Simulation summary

B2NP (space group P-4m2, No. 115) by GFN1-xTB (tight binding) -> reciprocal of the direction-averaged inverse hole effective mass 0.402 mₑ, Voigt–Reuss–Hill shear modulus 190.8 GPa, E_Hill 450.6 GPa, single-crystal elastic constant C11 512.4 GPa, single-crystal elastic constant C12 48.35 GPa